First-principles data

With r2SCAN with spin–orbit coupling, we obtain for InGaF4 (C2/c) a valence-band spin splitting of 0.00 meV, a valence-band spin-splitting coefficient α of 0.00 eV Å, a conduction-band spin splitting of 0.00 meV and a spin-splitting coefficient α for conduction electrons of 0.00 eV Å. Calculations on Ba4CaMg3 (Pmmm) with r²SCAN yield a reflectivity for light of wavelength 450 nm of 46 %, a reflectivity for light of wavelength 550 nm of 48 %, a reflectivity for light of wavelength 633 nm of 51 % and a reflectivity for light of wavelength 650 nm of 55 %.